We ran r2SCAN+rVV10 on the reaction O-[C4H12NSi]* + MoCl5 → O-MoCl4* + [C4H12NSi]Cl at a full inhibitor layer of bis(dimethylamino)dimethylsilane (bound by SiMe2(NMe2)2 + H* → SiC4H12N* + C2H7N; 2.1 per nm²) on amorphous SiO2 with 4.1 OH per nm² (1.45 nm² cell) (remark: not checked against measurements; one patch of a glass that a learned potential made; the slab has a lower form) and found that its ETS − E(separated reactants) is 1.50 eV, its activation barrier from the adsorbed state is 2.50 eV, its ΔE, separated reactants → adsorbed products is 0.02 eV and its reaction energy from the separated reactants to the separated products is 0.43 eV.